Computed values

LDA predicts that manganese tungsten silicide (Mn3W3Si2) (R32, rhombohedral) (remark: doubtful: it includes the strain energy of another functional's geometry) has a mixing enthalpy with respect to Pm-3n Mn3Si and Pm-3n W3Si of 5.355 meV per atom.